DFT results

[ωB97M-V/SMD//B3LYP-D4 with no outer waters] aqueous conversion of [Ta(C6H6O7)(OH)3(H2O)] (distorted octahedral, singlet, ligand bound by 1 alcohol O and 1 carboxyl O, protonated at carboxyl O ×2) to [Ta(C6H6O7)(OH)3] (octahedral, singlet, ligand bound by 1 alcohol O and 2 carboxyl O, protonated at carboxyl O ×2), balanced by liquid water; ligand, in any protonation state: citrate (remark: not checked against measurements): ΔG° at 25 °C = -2.1 kJ mol⁻¹
[r2SCAN-D4/SMD//B3LYP-D4 with no outer waters] the aqueous conversion of [ZrBr(OH)3(H2O)2] (distorted octahedral, singlet) to [ZrBr(OH)3(H2O)3] (pentagonal bipyramidal, singlet), balanced by liquid water (remark: not checked against measurements): ΔG° at 25 °C = 35.4 kJ mol⁻¹